[r²SCAN on r²SCAN+rVV10 geometries] bare Ge(100), with buckled dimers (p(2×2)), surface Ge atom (bonded to 3 Ge, and to N of the adsorbate; 0.4 Å below the adsorbate-free surface's top heavy atom) beside the adsorbed product of the step SiH2(NEt2)2 → SiH2(NEt2)* + NEt2*, coverage 0.78 per nm² (remark: the product may have lower forms): Ge Bader charge (ground state) = 0.56 e, Ge Bader charge (core-hole state, incl. hole charge) = 0.32 e